Simulation summary

K$_{2}$AgAuS$_{2}$ (space group #40)
functional: AM05
remark: doubtful: it includes the strain energy of another functional's geometry
energy relative to the P-6m2 order with 0% unlike pairs: 4.842 meV/atom

Pd2S (space group P63/mmc)
functional: PET-MAD-S 1.6 (machine-learned potential)
formation energy: -0.19 eV/atom

Ba$_{2}$Au$_{2}$Zn (space group #12), -0.8% biaxial strain in the (001) plane
functional: WC
density of states within about 0.2 eV of the Fermi level: 0.630 states/eV per atom

ordered Zr$_{2}$ZnIn$_{0.25}$Ga$_{0.75}$ (space group #71), -3% biaxial strain in the (010) plane
functional: PBEsol
density of states within about 0.4 eV of the Fermi level: 0.707 states/eV per atom
energy relative to the unstrained cell: 14.14 meV/atom
mean in-plane stress, positive in tension: -4.197 GPa

Zr3Pt2Si4 (space group C2/m), +1.5% biaxial strain in the (010) plane
functional: HSE06
computed band gap: 0.00 eV

Ga$_{2}$AlB$_{2}$As$_{5}$ (space group #8)
functional: HSE06
computed smallest direct gap: 1.206 eV

ordered Cs$_{0.5}$Na$_{0.5}$Br (space group #129), -0.75% biaxial strain in the (001) plane
functional: PBEsol
volume: 37.1 Å³/atom

HfSn$_{2}$SSe$_{5}$ (space group #156)
functional: r2SCAN+D3(BJ)
remark: doubtful: two programs disagree under rev-vdW-DF2
hole mass (harmonic mean over directions): 0.560 m_e

SrCrF$_{4}$ (space group #140), spins alternating (101) planes
functional: r²SCAN
largest spin moment on one atom: 3.729 μB
energy relative to the ferromagnetic start: 1.33 meV per Cr atom

Sr10N4SeS3 (space group P1)
functional: r²SCAN
transverse speed of sound in a polycrystal: 2.515 km/s
elastic Debye temperature: 283.6 K

Ca$_{8}$BiPTe$_{4}$Br$_{2}$ (space group #21)
functional: r²SCAN
hole mass (harmonic mean over directions): 0.394 m_e

minrecordite CaZnC$_{2}$O$_{6}$
functional: r²SCAN
static dielectric constant: 9.3

BiPb$_{2}$TaO$_{6}$ (space group #87)
functional: r²SCAN
lowest optical phonon at the zone centre (negative if imaginary): -128.0 cm⁻¹

Sr$_{5}$N$_{2}$Se$_{2}$ (space group #12)
functional: PBEsol
volume: 25.7 Å³/atom

LaRuMnSi$_{2}$ (space group #119)
functional: PBEsol
magnetic moment: 0.50 μB/atom

HgBr$_{2}$ (space group #36)
functional: rev-vdW-DF2
lowest optical phonon at the zone centre (negative if imaginary): 14.82 cm⁻¹

In$_{4}$SiS$_{3}$ (space group #13)
functional: LDA
remark: doubtful: it includes the strain energy of another functional's geometry
energy relative to the I4/mmm order: 12.46 meV/atom

CaNbVO$_{6}$ (space group #8)
functional: r²SCAN
median energy of the optical transitions: 6.653 eV

TiCrAs (space group P-62m)
functional: PBEsol
density of states within about 0.2 eV of the Fermi level: 0.594 states/eV per atom

PuF3 (space group P63/mmc)
functional: PBEsol+U
largest spin moment on one atom: 4.414 μB

HfTiC (space group #129)
functional: r²SCAN
formation energy: -0.41 eV/atom

SiS$_{2}$ (space group #182)
functional: PBEsol0
computed smallest direct gap: 3.651 eV

C$_{4}$Cl$_{3}$CoO$_{4}$Ge (space group #146), at 2 GPa
functional: r2SCAN+rVV10
remark: doubtful
hole mass (harmonic mean over directions): 6.321 m_e

MgGa$_{2}$SSe$_{3}$ (space group #1)
functional: LDA+U
computed band gap: 1.87 eV

CdSiF$_{6}$ (space group #148)
functional: PET-MAD-S 1.6 (machine-learned potential)
remark: without LO-TO splitting
highest zone-center phonon: 699 cm-1

K2ZnGeSe4 (space group P4/nbm)
functional: AK13
computed band gap: 2.28 eV

Rb$_{2}$PbTe$_{2}$ (space group #72), +1.5% biaxial strain in the (001) plane
functional: HSE06
volume: 48.7 Å³/atom

Ni$_{3}$Ag$_{2}$Cu$_{2}$ (space group #12)
functional: PBEsol
density: 9.930 g/cm³
mean distance to the nearest neighbour: 2.492 Å
lattice constant a: 8.215 Å
lattice constant b: 3.699 Å
lattice constant c: 5.774 Å
β of the conventional cell: 98.44 °

YbBr$_{2}$ (space group #164)
functional: DD-RSH-CAM
remark: 4f levels left out
computed smallest direct gap: 6.887 eV

CoCuAl$_{2}$ (space group #139), -1% uniaxial strain along [110]
functional: WC
density of states within about 0.2 eV of the Fermi level: 0.476 states/eV per atom

Au$_{2}$TiF$_{6}$ (space group #162)
functional: r²SCAN
formation energy: -2.21 eV/atom

Cu2HfSSe2 (space group C2/m)
functional: HSE06
remark: doubtful: the k-points may have missed a band edge, or a crossing of bands
computed band gap: 1.59 eV